Simulation summary

- amorphous InGaZnO<sub>4</sub> bearing OH, in a rearranged configuration, recoil ejection of Zn from the surface, kick along the outward normal to the Zn atom, which has 4 Zn-O bonds to the surface and lies 1.66 Å below the highest atom, 1.16 nm² cell at 0 K, one trajectory after a recoil of 14.99 eV, the departing fragment being the kicked atoms with any ligands that hung on them, less any that have broken away: r²SCAN molecular dynamics (remark: a learned potential made the glass) peak force opposing the fragment's departure 4.58 eV/Å, vertical rise of the escaping fragment at the force maximum 2.58 Å
- initially bare W(110), then modified (added Cl: 7.1 per nm²), recoil ejection of W from the surface, kick along the outward normal to the W atom, which has 10 W-W and 2 W-Cl bonds to the surface and lies 1.93 Å below the highest atom, 0.85 nm² cell at 0 K, one trajectory after a recoil of 13.18 eV, the departing fragment being the kicked atoms with any ligands that hung on them, less any that have broken away: r²SCAN molecular dynamics peak force opposing the fragment's departure 6.86 eV/Å, vertical rise of the escaping fragment at the force maximum 0.91 Å
- clean (110) face of rutile GeO<sub>2</sub>, recoil ejection of Ge from the surface, kick along the outward normal to the Ge atom, which has 6 Ge-O bonds to the surface and lies 1.09 Å below the highest atom, 1.07 nm² cell at 0 K, one trajectory after a recoil of 9.053 eV, the departing fragment being the kicked atoms with any ligands that hung on them, less any that have broken away: r²SCAN molecular dynamics (remark: may be off, as the trajectory didn't conserve energy well) peak force opposing the fragment's departure 7.15 eV/Å, vertical rise of the escaping fragment at the force maximum 0.41 Å
- H-covered Si(111) (one H on each first-layer Si) after incorporating 5.2 HF units per nm² of surface, recoil ejection of SiF3 from the surface, kick along the outward normal to the group SiF3 as a whole, which has 1 Si-Si bond to the surface and whose Si lies 1.13 Å below the highest atom, 1.15 nm² cell at 0 K, one trajectory after a recoil of 6.271 eV, the departing fragment being the kicked atoms with any ligands that hung on them, less any that have broken away: r²SCAN molecular dynamics peak force opposing the fragment's departure 2.21 eV/Å, vertical rise of the escaping fragment at the force maximum 2.55 Å
- bare β-Si<sub>3</sub>N<sub>4</sub>(10-10) after 2 N → 3 O substitution at 3.0 nm⁻², recoil ejection of SiO from the surface, outward-normal kick to the whole SiO group incl. shared ligands, 2 Si-N, 1 Si-O and 1 O-Si bonds to the surface, Si 0.88 Å below the highest atom, 1.32 nm² cell, 0 K, one trajectory, 13.9 eV recoil, departing fragment = kicked atoms plus ligands that stayed on them, minus any that broke away: r²SCAN molecular dynamics peak force opposing the fragment's departure 9.31 eV/Å, vertical rise of the escaping fragment at the force maximum 0.53 Å